Relaxed structures from a DFT study of CH2CN adsorbed on Ni/Si-terminated NiSi(111) precovered with 2.6 Ni per nm²

They can include metastable forms and reference structures, such as a clean host or a free molecule. Learned potentials proposed many of the starting structures, and made any amorphous part.

A slab (C2H2NNi45Si48), relaxed in rev-vdW-DF2 with the first 51 atoms held:
98
Lattice="12.2077 0 0 -3.6401 9.4845 0 0 0 25" pbc="T T F"
Si 10.925 0.632 6
Si 5.643 3.794 6
Si 0.36 6.955 6
Ni 10.224 2.833 6.214
Ni 4.942 5.995 6.214
Ni -0.341 9.156 6.214
Si 5.426 0.475 6.349
Si 0.144 3.637 6.349
Si 7.069 6.798 6.349
Si 1.746 1.488 6.425
Si 8.671 4.65 6.425
Si 3.389 7.811 6.425
Ni 3.874 2.291 6.56
Ni -1.409 5.453 6.56
Ni 5.516 8.614 6.56
Si 8.455 1.331 6.774
Si 3.172 4.492 6.774
Si -2.11 7.654 6.774
Ni 6.365 2.25 7.511
Ni 1.083 5.412 7.511
Ni 8.008 8.573 7.511
Ni -0.119 1.743 7.78
Ni 6.806 4.905 7.78
Ni 1.523 8.066 7.78
Si 9.998 2.662 8.517
Si 4.716 5.824 8.517
Si -0.567 8.985 8.517
Ni 2.372 1.702 8.731
Ni 9.297 4.863 8.731
Ni 4.015 8.025 8.731
Si 6.102 0.357 8.942
Si 4.499 2.505 8.866
Si 0.82 3.518 8.942
Si -0.783 5.667 8.866
Si 7.745 6.68 8.942
Si 6.142 8.828 8.866
Ni 8.229 1.16 9.077
Ni 2.947 4.321 9.077
Ni -2.336 7.483 9.077
Si 0.603 0.2 9.291
Si 7.528 3.361 9.291
Si 2.246 6.522 9.291
Ni 10.721 1.119 10.028
Ni 5.438 4.28 10.028
Ni 0.156 7.441 10.028
Ni 4.236 0.612 10.296
Ni -1.046 3.773 10.296
Ni 5.879 6.934 10.296
Si 2.147 1.531 11.033
Si 9.072 4.692 11.033
Si 3.789 7.854 11.033
Ni 6.734 0.571 11.23
Ni 1.441 3.716 11.258
Si 8.869 1.385 11.413
Si 5.201 2.381 11.446
Si 3.58 4.52 11.4
Si -0.051 5.541 11.388
Ni 8.345 6.896 11.373
Si -1.715 7.682 11.417
Si 6.816 8.717 11.418
Ni 0.4 0.017 11.626
Ni 7.323 3.18 11.6
Ni 2.057 6.35 11.609
Si -0.344 2.219 11.8
Si 6.57 5.365 11.791
Si 1.337 8.564 11.769
Ni 9.775 3.15 12.615
Ni 4.494 6.292 12.553
Ni -0.78 9.435 12.613
Ni 3.348 2.61 12.748
Ni -1.892 5.701 12.676
Ni 4.952 8.951 12.748
Si 6.559 0.367 13.621
Si 1.283 3.451 13.643
Ni 0.483 5.607 13.645
Ni 7.309 8.857 13.629
Ni 5.725 2.511 13.703
Si 8.028 6.617 13.746
Si -0.852 7.425 13.897
Si 9.516 1.199 14.028
Ni -0.47 1.82 13.998
Si 7.863 3.074 14.043
Si 4.241 4.344 14.013
Ni 6.428 4.971 13.982
Ni 1.255 8.167 13.951
Si 2.591 6.163 14.076
Si -2.745 9.35 14.112
Si 4.208 0.91 14.317
Si -1.05 4.063 14.317
Si 5.754 7.249 14.335
Ni 2.105 1.623 14.622
Ni 3.683 7.99 14.635
Ni 9.114 4.805 14.733
N -2.12 7.896 15.031
C 9.113 6.9 15.297
C 9.079 6.131 16.441
H 8.164 5.603 16.728
H -2.362 6.252 17.212

A slab (C2H2NNi45Si48), relaxed in rev-vdW-DF2 with the first 51 atoms held:
98
Lattice="12.2077 0 0 -3.6401 9.4845 0 0 0 25" pbc="T T F"
Si 10.925 0.632 6
Si 5.643 3.794 6
Si 0.36 6.955 6
Ni 10.224 2.833 6.214
Ni 4.942 5.995 6.214
Ni -0.341 9.156 6.214
Si 5.426 0.475 6.349
Si 0.144 3.637 6.349
Si 7.069 6.798 6.349
Si 1.746 1.488 6.425
Si 8.671 4.65 6.425
Si 3.389 7.811 6.425
Ni 3.874 2.291 6.56
Ni -1.409 5.453 6.56
Ni 5.516 8.614 6.56
Si 8.455 1.331 6.774
Si 3.172 4.492 6.774
Si -2.11 7.654 6.774
Ni 6.365 2.25 7.511
Ni 1.083 5.412 7.511
Ni 8.008 8.573 7.511
Ni -0.119 1.743 7.78
Ni 6.806 4.905 7.78
Ni 1.523 8.066 7.78
Si 9.998 2.662 8.517
Si 4.716 5.824 8.517
Si -0.567 8.985 8.517
Ni 2.372 1.702 8.731
Ni 9.297 4.863 8.731
Ni 4.015 8.025 8.731
Si 6.102 0.357 8.942
Si 4.499 2.505 8.866
Si 0.82 3.518 8.942
Si -0.783 5.667 8.866
Si 7.745 6.68 8.942
Si 6.142 8.828 8.866
Ni 8.229 1.16 9.077
Ni 2.947 4.321 9.077
Ni -2.336 7.483 9.077
Si 0.603 0.2 9.291
Si 7.528 3.361 9.291
Si 2.246 6.522 9.291
Ni 10.721 1.119 10.028
Ni 5.438 4.28 10.028
Ni 0.156 7.441 10.028
Ni 4.236 0.612 10.296
Ni -1.046 3.773 10.296
Ni 5.879 6.934 10.296
Si 2.147 1.531 11.033
Si 9.072 4.692 11.033
Si 3.789 7.854 11.033
Ni 8.357 6.892 11.23
Ni 6.723 0.562 11.259
Ni 1.434 3.723 11.257
Si 8.867 1.372 11.423
Si 3.58 4.538 11.426
Si -1.71 7.675 11.406
Si 6.832 8.709 11.441
Si 5.186 2.379 11.451
Si -0.097 5.542 11.451
Ni 0.393 0.023 11.613
Ni 7.316 3.18 11.602
Ni 2.035 6.347 11.614
Si 6.588 5.384 11.74
Si -0.341 2.227 11.796
Si 1.317 8.553 11.792
Ni 9.772 3.153 12.61
Ni 4.496 6.292 12.631
Ni -0.779 9.44 12.554
Ni 3.331 2.606 12.768
Ni -1.969 5.753 12.775
Ni 4.998 8.954 12.779
Si 8.167 6.604 13.55
Si 1.25 3.475 13.637
Si 6.529 0.326 13.656
Ni 5.722 2.472 13.704
Ni 0.411 5.636 13.702
Ni 7.371 8.79 13.69
Ni 6.453 4.928 13.874
Si 9.566 1.181 14.034
Ni -0.454 1.823 13.985
Si 7.867 3.023 14.015
Si 4.264 4.32 14.028
Si 2.533 6.13 14.047
Si -1.031 7.499 14.015
Ni 1.167 8.143 13.968
Si -2.707 9.321 14.043
Si 4.17 0.889 14.34
Si -1.11 4.061 14.376
Si 5.871 7.202 14.439
Ni 3.69 7.914 14.501
Ni 2.068 1.629 14.635
Ni 9.005 4.834 14.774
N 8.227 5.509 16.416
C 6.13 7.006 16.459
C 7.295 6.194 16.615
H 5.241 6.528 16.898
H 6.261 8.014 16.88

A slab (C2H2NNi45Si48), relaxed in rev-vdW-DF2 with the first 51 atoms held:
98
Lattice="12.2077 0 0 -3.6401 9.4845 0 0 0 25" pbc="T T F"
Si 10.925 0.632 6
Si 5.643 3.794 6
Si 0.36 6.955 6
Ni 10.224 2.833 6.214
Ni 4.942 5.995 6.214
Ni -0.341 9.156 6.214
Si 5.426 0.475 6.349
Si 0.144 3.637 6.349
Si 7.069 6.798 6.349
Si 1.746 1.488 6.425
Si 8.671 4.65 6.425
Si 3.389 7.811 6.425
Ni 3.874 2.291 6.56
Ni -1.409 5.453 6.56
Ni 5.516 8.614 6.56
Si 8.455 1.331 6.774
Si 3.172 4.492 6.774
Si -2.11 7.654 6.774
Ni 6.365 2.25 7.511
Ni 1.083 5.412 7.511
Ni 8.008 8.573 7.511
Ni -0.119 1.743 7.78
Ni 6.806 4.905 7.78
Ni 1.523 8.066 7.78
Si 9.998 2.662 8.517
Si 4.716 5.824 8.517
Si -0.567 8.985 8.517
Ni 2.372 1.702 8.731
Ni 9.297 4.863 8.731
Ni 4.015 8.025 8.731
Si 6.102 0.357 8.942
Si 4.499 2.505 8.866
Si 0.82 3.518 8.942
Si -0.783 5.667 8.866
Si 7.745 6.68 8.942
Si 6.142 8.828 8.866
Ni 8.229 1.16 9.077
Ni 2.947 4.321 9.077
Ni -2.336 7.483 9.077
Si 0.603 0.2 9.291
Si 7.528 3.361 9.291
Si 2.246 6.522 9.291
Ni 10.721 1.119 10.028
Ni 5.438 4.28 10.028
Ni 0.156 7.441 10.028
Ni 4.236 0.612 10.296
Ni -1.046 3.773 10.296
Ni 5.879 6.934 10.296
Si 2.147 1.531 11.033
Si 9.072 4.692 11.033
Si 3.789 7.854 11.033
Ni 1.432 3.712 11.236
Ni 8.352 6.88 11.243
Ni 6.723 0.581 11.264
Si 8.864 1.373 11.41
Si 3.571 4.496 11.421
Si -1.734 7.668 11.4
Si 6.84 8.704 11.444
Si 5.183 2.383 11.472
Si -0.113 5.532 11.462
Ni 0.402 0.026 11.625
Ni 7.306 3.185 11.63
Ni 2.04 6.328 11.605
Si 1.373 8.544 11.719
Si -0.363 2.231 11.799
Si 6.6 5.395 11.792
Ni -0.731 9.404 12.452
Ni 9.76 3.147 12.595
Ni 4.505 6.269 12.564
Ni 3.307 2.55 12.802
Ni -1.956 5.839 12.844
Ni 4.99 8.928 12.759
Si 1.2 3.497 13.56
Si 6.569 0.304 13.672
Ni 0.44 5.64 13.713
Si 8.17 6.649 13.652
Ni 7.372 8.825 13.695
Ni 5.668 2.422 13.765
Ni 1.313 8.07 13.86
Si 0.892 0.061 14.05
Si 9.513 1.173 14.031
Ni -0.531 1.892 14.008
Si 4.267 4.307 14
Ni 6.457 4.965 13.966
Si -0.87 7.518 13.986
Si 7.811 2.987 14.06
Si 2.587 6.092 14.074
Si 4.106 0.776 14.26
Si 5.848 7.213 14.336
Si -1.132 4.112 14.376
Ni 8.951 4.778 14.637
Ni 3.739 7.903 14.6
Ni 1.975 1.885 14.878
N -1.655 8.612 15.178
C 2.867 0.192 15.635
C 2.48 0.966 16.718
H 3.168 1.709 17.131
H 1.64 0.656 17.345

A slab (C2H2NNi45Si48), relaxed in rev-vdW-DF2 with the first 51 atoms held:
98
Lattice="12.2077 0 0 -3.6401 9.4845 0 0 0 25" pbc="T T F"
Si 10.925 0.632 6
Si 5.643 3.794 6
Si 0.36 6.955 6
Ni 10.224 2.833 6.214
Ni 4.942 5.995 6.214
Ni -0.341 9.156 6.214
Si 5.426 0.475 6.349
Si 0.144 3.637 6.349
Si 7.069 6.798 6.349
Si 1.746 1.488 6.425
Si 8.671 4.65 6.425
Si 3.389 7.811 6.425
Ni 3.874 2.291 6.56
Ni -1.409 5.453 6.56
Ni 5.516 8.614 6.56
Si 8.455 1.331 6.774
Si 3.172 4.492 6.774
Si -2.11 7.654 6.774
Ni 6.365 2.25 7.511
Ni 1.083 5.412 7.511
Ni 8.008 8.573 7.511
Ni -0.119 1.743 7.78
Ni 6.806 4.905 7.78
Ni 1.523 8.066 7.78
Si 9.998 2.662 8.517
Si 4.716 5.824 8.517
Si -0.567 8.985 8.517
Ni 2.372 1.702 8.731
Ni 9.297 4.863 8.731
Ni 4.015 8.025 8.731
Si 6.102 0.357 8.942
Si 4.499 2.505 8.866
Si 0.82 3.518 8.942
Si -0.783 5.667 8.866
Si 7.745 6.68 8.942
Si 6.142 8.828 8.866
Ni 8.229 1.16 9.077
Ni 2.947 4.321 9.077
Ni -2.336 7.483 9.077
Si 0.603 0.2 9.291
Si 7.528 3.361 9.291
Si 2.246 6.522 9.291
Ni 10.721 1.119 10.028
Ni 5.438 4.28 10.028
Ni 0.156 7.441 10.028
Ni 4.236 0.612 10.296
Ni -1.046 3.773 10.296
Ni 5.879 6.934 10.296
Si 2.147 1.531 11.033
Si 9.072 4.692 11.033
Si 3.789 7.854 11.033
Ni 6.719 0.562 11.232
Ni 1.439 3.726 11.241
Ni 8.349 6.886 11.273
Si 8.846 1.374 11.389
Si 3.581 4.535 11.419
Si -1.713 7.678 11.407
Si 6.824 8.713 11.422
Si 5.184 2.374 11.459
Si -0.093 5.54 11.459
Ni 0.398 0.028 11.607
Ni 7.304 3.184 11.584
Ni 2.033 6.347 11.601
Si -0.329 2.236 11.788
Si 6.576 5.389 11.793
Si 1.313 8.552 11.783
Ni -0.775 9.448 12.547
Ni 4.469 6.319 12.61
Ni 9.744 3.083 12.657
Ni 3.329 2.607 12.77
Ni -1.951 5.762 12.776
Ni 4.978 8.975 12.777
Si 6.539 0.292 13.604
Si 1.268 3.5 13.631
Ni 7.401 8.791 13.642
Ni 5.685 2.471 13.721
Ni 0.436 5.659 13.713
Si 8.198 6.62 13.662
Si 7.78 3.09 13.941
Ni -0.412 1.821 13.966
Si 4.233 4.35 14.021
Ni 6.427 5.014 13.983
Si -1.017 7.514 14.017
Ni 1.176 8.145 13.963
Si 9.619 1.127 14.118
Si 2.569 6.223 14.05
Si -2.69 9.327 14.06
Si -1.079 4.055 14.344
Si 5.835 7.264 14.264
Si 4.165 0.867 14.352
Ni 2.077 1.646 14.635
Ni 8.995 4.766 14.641
Ni 3.766 7.987 14.766
N 9.103 1.019 15.902
C 8.383 0.158 16.327
C 3.889 8.641 16.723
H 2.889 8.962 17.034
H 4.33 7.852 17.342

A slab (C2H2NNi45Si48), relaxed in rev-vdW-DF2 with the first 51 atoms held:
98
Lattice="12.2077 0 0 -3.6401 9.4845 0 0 0 25" pbc="T T F"
Si 10.925 0.632 6
Si 5.643 3.794 6
Si 0.36 6.955 6
Ni 10.224 2.833 6.214
Ni 4.942 5.995 6.214
Ni -0.341 9.156 6.214
Si 5.426 0.475 6.349
Si 0.144 3.637 6.349
Si 7.069 6.798 6.349
Si 1.746 1.488 6.425
Si 8.671 4.65 6.425
Si 3.389 7.811 6.425
Ni 3.874 2.291 6.56
Ni -1.409 5.453 6.56
Ni 5.516 8.614 6.56
Si 8.455 1.331 6.774
Si 3.172 4.492 6.774
Si -2.11 7.654 6.774
Ni 6.365 2.25 7.511
Ni 1.083 5.412 7.511
Ni 8.008 8.573 7.511
Ni -0.119 1.743 7.78
Ni 6.806 4.905 7.78
Ni 1.523 8.066 7.78
Si 9.998 2.662 8.517
Si 4.716 5.824 8.517
Si -0.567 8.985 8.517
Ni 2.372 1.702 8.731
Ni 9.297 4.863 8.731
Ni 4.015 8.025 8.731
Si 6.102 0.357 8.942
Si 4.499 2.505 8.866
Si 0.82 3.518 8.942
Si -0.783 5.667 8.866
Si 7.745 6.68 8.942
Si 6.142 8.828 8.866
Ni 8.229 1.16 9.077
Ni 2.947 4.321 9.077
Ni -2.336 7.483 9.077
Si 0.603 0.2 9.291
Si 7.528 3.361 9.291
Si 2.246 6.522 9.291
Ni 10.721 1.119 10.028
Ni 5.438 4.28 10.028
Ni 0.156 7.441 10.028
Ni 4.236 0.612 10.296
Ni -1.046 3.773 10.296
Ni 5.879 6.934 10.296
Si 2.147 1.531 11.033
Si 9.072 4.692 11.033
Si 3.789 7.854 11.033
Ni 1.434 3.723 11.246
Ni 6.714 0.553 11.279
Ni 8.355 6.907 11.265
Si 8.847 1.346 11.428
Si 3.561 4.501 11.385
Si -0.106 5.538 11.444
Si -1.702 7.694 11.411
Si 6.816 8.722 11.448
Si 5.174 2.369 11.471
Ni 2.011 6.339 11.536
Ni 0.391 0.029 11.619
Ni 7.321 3.172 11.615
Si 6.642 5.377 11.732
Si -0.322 2.231 11.785
Si 1.3 8.551 11.795
Ni 9.807 3.123 12.546
Ni 4.508 6.219 12.576
Ni -0.78 9.469 12.576
Ni 3.346 2.676 12.847
Ni -1.943 5.768 12.761
Ni 4.949 8.886 12.841
Si 1.271 3.506 13.641
Si 6.516 0.262 13.67
Ni 5.748 2.454 13.707
Ni 0.411 5.646 13.699
Si 8.247 6.64 13.662
Ni 7.382 8.802 13.685
Si 2.503 6.31 13.8
Ni 6.556 4.937 13.884
Si 9.586 1.181 14
Ni -0.432 1.82 13.967
Si -1.045 7.502 14.031
Ni 1.121 8.184 13.989
Si 7.886 2.956 14.065
Si 4.349 4.344 14.133
Si -2.701 9.333 14.053
Si 5.891 7.19 14.202
Si -1.095 4.026 14.345
Si 4.168 0.933 14.362
Ni 2.06 1.645 14.646
Ni 9.02 4.762 14.62
Ni 3.571 7.913 14.85
N 5.097 7.112 15.822
C 4.07 6.364 15.94
C 3.926 4.939 16.088
H 2.912 4.587 16.315
H 4.693 4.484 16.732
